crystal & space group & case & method & remark & work function φ [eV] & lab value \\
\hline
Hf3RhCu2 & - & (110)-oriented film, parent-cubic {110} orientation, with a thickness of about 9 Å & HSE06 hybrid DFT & - & 4.0 & - \\
LaZn3Si & #107 & (100) face, 8.3 Å slab & BEEF-vdW & - & 3.9 & - \\
TiNb2Mo & #225 & (110) face, 11.3 Å slab & optB88-vdW & - & 4.6 & - \\
Ca2Bi3 & #12 & (110) face, 12.0 Å slab & r2SCAN meta-GGA & - & 3.8 & - \\
GdPdSb & #186 & (10-10) face, 3.9 Å slab & HSE06 hybrid DFT & - & 4.6 & - \\
CoNiSi & #62 & (001) face, 10.5 Å slab & r2SCAN meta-GGA & - & 4.7 & - \\
BaLaAu4 & - & (11-20)-oriented film, film thickness ~7 Å, plane indexed on the ordered lattice, Pt replacing the outermost Au atoms & DFT (PBEsol) & - & 3.6 & - \\
Mn2Al3Si2 & #8 & (010) face, 4.5 Å slab & r2SCAN meta-GGA & doubtful: the cell isn't fully relaxed & 4.2 & - \\
LiNi2Si & #225 & (110) face, 5.8 Å slab & mBEEF & - & 4.1 & - \\
Ti2Te2P & R-3m & sheet, 3 layers & rev-vdW-DF2 & - & 5.2 & - \\
Co2NiTe6 & #162 & atomically thin sheet, thickness 1 layer & HISS+SOC & - & 5.4 & - \\
RuGa2 & #70 & (001) face, 10.8 Å slab & DFT (PBEsol) & - & 4.5 & - \\
Mg3Zn2Sn & #123 & (110) face, 11.7 Å slab & DFT-LDA & - & 4.1 & - \\
W5Mo & #123 & (110) face, 4.5 Å slab & DFT (PBEsol) & - & 4.6 & - \\
hcp Hf & P63/mmc & (0001) surface, 12.5 Å film & r2SCAN meta-GGA & - & 4.5 & Hf (hcp, P63/mmc): work function = 3.9 eV (photoemission) \\
Zr2N & #141 & (101) face, 8.1 Å slab & BEEF-vdW & - & 3.2 & - \\
Zr3C2N & - & (10-10)-oriented film, thickness ≈ 8 Å, indexed as {211} in the underlying cubic cell, O substituted for the outermost C & HSE06 hybrid DFT & - & 3.6 & - \\
Ta3Cr & - & (110) film, about 9 Å thick, with Mo for the outermost Cr & DFT (PBEsol) & - & 4.8 & - \\
FePt4 & R-3m & (10-11) surface, 4.7 Å film & DFT (PBEsol) & - & 5.6 & - \\
Pt4GaSn & #123 & (101) face, 3.4 Å slab & DFT (PBEsol) & - & 5.2 & - \\
SrPd2Si2 & #139 & (100) face, 6.4 Å slab & HSEsol & - & 3.6 & - \\
WMoGe2 & - & (11-20)-oriented film, around 10 angstroms thick, outermost germanium swapped out for arsenic & GAM & - & 4.1 & - \\
BaIn2Ga & Amm2 & (010) surface, 7.6 Å film & HSE06 hybrid DFT & - & 3.5 & - \\
Zr2TaSi2 & #127 & (100) face, 6.8 Å slab & r2SCAN meta-GGA & - & 3.7 & - \\